Simulation summary

Be3Cu [C2/m] | PET-OMat-S (machine-learned potential) | volume per atom 8.8 Å^3/atom
C8PbSi7 [P3m1, #156] | PET-MAD-S 1.6 (machine-learned potential) | volume per atom 11.3 Å^3/atom